First-principles data

C<sub>7</sub>H<sub>2</sub>Ag<sub>2</sub>O<sub>6</sub> in C2/c, monoclinic, conduction-band electrons; HSE06+SOC (remark: The electrons are so heavy that they may hop rather than move in bands, which the calculation assumes); highest power factor normalised by the relaxation time at 300 K: 10 ×10¹⁰ W/(m K² s); highest power factor normalised by the relaxation time at 600 K: 10 ×10¹⁰ W/(m K² s); highest power factor normalised by the relaxation time at 900 K: 9.1 ×10¹⁰ W/(m K² s)